DFT results

| crystal | functional | remark | result |
|---|---|---|---|
| P42/mnm RuO2(101) on P42/n Ag4SiO4(110) | r²SCAN+rVV10 | this method failed a lab check: work of separation | work of separation (WoS) 1.15 J/m^2 |
| P63/mmc Ru(10-10) on P21/c La2Si2O7(001) | r²SCAN+rVV10 | this method failed a lab check: work of separation | work of separation (WoS) 1.47 J/m^2 |
| Ti3AlC(100)/MgO(100) interface | r²SCAN+rVV10 | this method failed a lab check: work of separation | work of separation (WoS) 2.33 J/m^2 |
| Li(100)/Cr3Si(100) interface | r²SCAN+rVV10 | - | work of separation (WoS) 2.17 J/m^2; shortest distance across the interface 2.44 Å; work function difference (film minus the substrate) -1.80 eV |